DFT results

At the v2-sregTM level, a neutral S vacancy in AgS2 in Pa-3 (24-atom cell) shows a DOS near E<sub>F</sub> (about ±0.4 eV) of 0.489 states/eV per atom.

At the DFT (PBEsol) level, the Ca<sub>2</sub>LaIr (100) surface in Pnma (3.8 Å slab) shows an average distance from each atom to its closest neighbor of 2.702 Å, a distance between the top and bottom atomic planes of the slab of 3.314 Å and a minimum distance between any two atoms of 2.467 Å.